First-principles data

BP (F-43m), extrinsic Frank partial, Burgers vector 1/3⟨111⟩, line along ⟨110⟩, fault plane (111), core structure: 5/7 ring, with every atom fourfold, dipole array with cores 16 Å apart; r2SCAN (remark: not checked against measurements); (ΔV/V_bulk)_min of the atomic Voronoi cells at the B core -13.8 %; maximum change in atomic Voronoi volume relative to bulk at the B core 13.0 %
a-InGaZnO4 model prepared by cooling at 3 K/ps, Ga atom (bonded to 4 O; 3.83 Å from the defect) at interstitial H (charge -1; as H on metal; nearest metals Ga at 1.7 Å, Zn at 1.8 Å, Ga at 2.5 Å, In at 2.9 Å and In at 3.2 Å); LAK on r2SCAN geometries (remark: such values missed their lab check; a learned potential made the glass; usually not the lowest form at this charge); NQCC C_Q for Ga-71 10.8 MHz
gas-phase dissociation Zr(iPr)Cl3⁻ → Zr(iPr)Cl2 + Cl⁻; ωB97M-V//ωB97X-D3(BJ) (remark: not checked against measurements); dissociation energy at 0 K 2.69 eV
α-Al2O3 (0001) (hydroxylated, bridging OH: 15.3 nm⁻²), C atom (in C12H27HfO3; bonded to 3 H and C; one of 9 alike) of the adsorbed product of the step O-H* + Hf(OtBu)4 → O-Hf(OtBu)3* + tBuOH, surface coverage 0.73 nm⁻²; HSE06 ΔSCF on r2SCAN+rVV10 geometries (remark: its lab check passed, but had no case like this; the product may have lower forms); C 1s core ionization energy (relative to the vacuum level of the surface with no adsorbate, calibrated using one experimental peak) 288.71 eV
β-Si3N4(0001) with 6.0 OH/nm² and 6.0 NH/nm², (cyclopentadienyl)trimethoxohafnium adsorbed, 1.50 nm² of surface per supercell; transition-state theory on r2SCAN+rVV10 (remark: not checked against measurements; the slab has a lower form); Ea(molecular desorption, 250 °C) in the Arrhenius rate law 1.19 eV; log10 of the prefactor of molecular desorption in s⁻¹ at 250 °C 21.8; log10 of the rate constant for non-dissociative desorption in s⁻¹ at 150 °C 7.6; log10 of the rate constant for non-dissociative desorption in s⁻¹ at 250 °C 10.3; log10 of the rate constant for non-dissociative desorption in s⁻¹ at 350 °C 12.1
β-ZrF4 (-111) surface, reaction Zr(C2H5)* + 3 F* → Zr vacancy + ZrF3(C2H5)(g) at a top Zr atom (originally bonded to 6 F), periodic surface cell, 1.80 nm² in area; rev-vdW-DF2//r2SCAN+rVV10 (remark: not checked against measurements); energy to desorb the etch product 2.05 eV
amorphous In-Ga-Zn-O (In:Ga:Zn = 1:1:4), In atom (neighbours O at 2.10, 2.12, 2.14, 2.24, 2.46 and 2.50 Å; nearest metal Zn at 3.05 Å; 4.4 Å from the defect) at an O vacancy (charge +1; the missing O was bonded to 1 In and 2 Zn; nearest metals Zn at 1.6 Å, Zn at 1.7 Å, Zn at 2.7 Å, In at 3.0 Å and In at 3.1 Å); r2SCAN (remark: not checked against measurements; a learned potential made the glass; it may ionize in a larger cell; this method's Ga and In couplings were 30 to 70% too small in two measured radicals; the isotropic part lacks core polarization; this form is never the stable one in HSE06); isotropic ¹¹⁵In HFCC 44.1 MHz; smallest-magnitude eigenvalue of the In-115 hyperfine matrix 43.3 MHz; intermediate-magnitude principal value of the ¹¹⁵In hyperfine tensor 43.7 MHz; largest-magnitude principal value of the ¹¹⁵In hyperfine tensor 45.4 MHz
Ti_Mo defect 1.1 Å beneath the Si-terminated surface of tetragonal MoSi2(112); r2SCAN+rVV10 on rescaled rev-vdW-DF2 geometries (remark: the same calculation in rev-vdW-DF2 missed its lab check on pure metals); substitutional energy of Ti at the Mo site (μ_Ti and μ_Mo from the pure solids) 0.02 eV; E_seg (vs. equivalent site 5.0 Å deep, negative when this site is preferred) -0.53 eV